DFT results

Within PBEsol ΔSCF on r²SCAN+rVV10 geometries, an In atom (bonded to 2 C and O, and to O of the surface) of intact adsorbed InMe2(OiPr) on α-cristobalite SiO$_{2}$ (101) with silanol number α$_{OH}$ = 4.9 nm⁻² (single silanols) (at a coverage of 0.61/nm²) (remark: not checked against measurements; at best metastable, as a reacted form is lower) is found to have a core-level In 3d5/2 binding-energy shift (relative to In bonded to O and 2 C in gaseous InMe2(OiPr)) of -0.14 eV.

Within HSE06 ΔSCF on r²SCAN+rVV10 geometries, a surface In atom (bonded to H and 3 As; 0.1 Å below the adsorbate-free surface's top heavy atom) beside the adsorbed product of the step H2 → H* + H* (H2 dissociates at a bond to H) on bare InAs (110) substrate (at a coverage of 0.64/nm²) (remark: its lab check passed, but had no case like this; the product may have lower forms) is found to have a core-level In 3d5/2 binding-energy shift (relative to the substrate's own line) of -0.17 eV.

Within r²SCAN ΔSCF on r²SCAN+rVV10 geometries, a surface In atom (bonded to 3 P, and to Cl of the adsorbate; 0.3 Å below the adsorbate-free surface's top heavy atom) beside reacted Si2Cl6 (split into Cl5Si2 (on P) and Cl (on In)) on bare InP (110) substrate (at a coverage of 0.68/nm²) (remark: its lab check passed, but had no case like this; other products may be lower) is found to have a core-level In 3d5/2 binding-energy shift (relative to the substrate's own line) of 0.08 eV, an initial-state part of the In 3d5/2 shift (relative to the substrate's own line) of -0.21 eV and a final-state (screening) part of the In 3d5/2 shift (relative to the substrate's own line) of 0.29 eV.